SiF4 on the clean wurtzite ZnO(10-10) surface (coverage 0.75 per nm², intact) was studied in r²SCAN+rVV10, where its shortest F(adsorbate)-Zn(surface) bond length equals 2.00 Å, its shortest Si(adsorbate)-O(surface) bond length equals 1.68 Å and its largest change in Si-F bond length on adsorption equals 0.211 Å.